DFT results

Crystal  System  Functional  Remark  Stable charge state q for all Fermi levels in the gap of the WSe2 monolayer [e]
an N vacancy near the interface of h-BN on monolayer WSe2  1.9 Å into the h-BN from interface 1  r²SCAN+rVV10  one site in one model; shallow levels aren't counted; includes a wider rearrangement of the stack  1